Computed values

formula; space group; case; method; remark; result
LiTl2GaF6; P-3m1; -; r²SCAN+SOC; doubtful: it includes the strain energy of another functional's geometry; ΔE_f -2.54 eV per atom
KGaPo2; I4/mcm; -; TM; -; harmonic average of the effective mass of holes over crystal directions 0.511 m₀
LaHS2; P2_1/m; -; DFT-PBEsol; without LO-TO splitting; highest-frequency Γ mode without LO–TO splitting 2563 1/cm
Sc4IrCu2Zn; R-3m; -; DFT-PBEsol; -; DOS near E_F (about ±0.4 eV) 0.693 states/eV per atom
PoHgSe2; C2/m; -; r²SCAN+D3(BJ); -; ΔE_f -0.18 eV per atom
Rh8Ni (110); I4/mmm; 16.9 Å thick film; r²SCAN+rVV10; -; DOS near E_F (about ±0.2 eV) 1.556 states/eV per atom
NbAuAl (11-20); P-6m2; 13.1 Å thick film; DFT-PBEsol; -; DOS near E_F (about ±0.2 eV) 0.630 states/eV per atom
Ga3Al4PAs6; Cm; Si at the Ga position (Si_Ga) (next to 2 As and 2 P), 1 out of 6; DFT-r2SCAN; -; "a 13.17 Å; lattice constant b 4.033 Å; lattice constant c 11.82 Å; avg. dopant–NN distance (4 neighbors) 2.350 Å; relative change in volume per atom -0.590 %"
Ta2Ni3Ge; P6_3/mmc; -; DFT-r2SCAN; -; DOS near E_F (about ±0.4 eV) 1.168 states/eV per atom
SrCo2Ga2; P4/nmm; (100) surface, 10.4 Å film; PBEsol+DMFT; -; "largest persistent d-electron local moment in the paramagnet 0.879 μB; max. d-shell μ_inst 1.519 μB; quasiparticle mass enhancement 1/Z 2.019"
V7Ru; Im-3m; Nb substituting for V (next to 8 V), 1 in 28; MACE-MPA-0 (machine-learned potential); -; substitution energy E_sub 0.29 eV
Ge9C (100); Imm2; 5.8 Å thick film; WC; -; WF 4.62 eV